DFT results

1. Mo substituting for Al at the (112)[1-10] symmetric tilt grain boundary in θ-CuAl2, 1.21 solute atoms per nm²: r2SCAN (remark: not checked against measurements; may include another fault beside the boundary; a lower structure may exist) segregation energy from the same sort of site in bulk CuAl2 (negative if bound) (most stable site) -0.74 eV